rev-vdW-DF2 run on reaction Ru(tmm)* → Ru* + tmm* on Al-terminated RuAl(100), tmm: trimethylenemethane (remark: this method missed its lab check) finished: forward activation barrier from the adsorbed reactant = 1.64 eV
optB88-vdW//rev-vdW-DF2 run on HCO(ads) → CO(ads) + H(ads) on Si-terminated IrSi(011) (axes b < a < c) (remark: the same calculation in rev-vdW-DF2 missed its lab check) finished: forward activation barrier from the adsorbed reactant = 0.97 eV